DFT results

Formula  Symmetry  System  Functional  Result
Co4GaSe8  F-43m  -  r2SCAN  density 6.13 g/cm³; energy above competing phases 29 meV/atom; cohesive energy 3.61 eV/atom; states at Fermi level 0.72 per eV per atom
Ba7Bi4O  C2/m  -  r2SCAN+rVV10  shear modulus 11 GPa; Young's modulus 29 GPa
HgMnCl4  P2/m  (100) surface  r2SCAN+rVV10  semilocal ionisation energy 6.96 eV; semilocal electron affinity 5.14 eV
Ca2Ga2GeO7  P2_1  -  r2SCAN  density 4.16 g/cm³; energy above competing phases 23 meV/atom; cohesive energy 5.29 eV/atom